Computed values

TaCl5 (P2_1/c) by PBE+D3(BJ) (remark: doubtful) → lattice constant a 6.598 Å, lattice constant b 11.93 Å, lattice constant c 10.06 Å, β of the conventional cell 116.3 °
LaCo2GeSi (P4/nmm) by PBE → lattice constant a 4.153 Å, lattice constant c 9.545 Å
InGa2Sb3 (Imm2) by PBEsol → lattice constant a 4.417 Å, lattice constant b 13.25 Å, lattice constant c 6.251 Å, density 5.624 g/cm³, mean distance to the nearest neighbour 2.673 Å, shortest distance from Sb to its first shell of neighbours 2.648 Å
W3GeSi5 (Fmm2), at 2.5 GPa by PBEsol → lattice constant a 4.538 Å, lattice constant b 13.61 Å, lattice constant c 7.850 Å, density 10.47 g/cm³, mean distance to the nearest neighbour 2.586 Å, shortest distance from Ge to its first shell of neighbours 2.607 Å